First-principles data

1. bilayer of α-In2Se3-type Ga2Te3 (fourfold side down) in AbBcA AbBcA stacking, stacking listed bottom to top, anions in uppercase: LDA (remark: not checked against measurements; rough, as the gap is nearly or fully closed; a layer's own planes slip at some shifts, so it may keep its form only by symmetry) energy relative to the AbBcA BcCaB stacking 129.65 meV per unit cell, d_int (distance between the layers' facing atomic planes) 4.061 Å, electrostatic potential jump from the vacuum below to the vacuum above -869.7 mV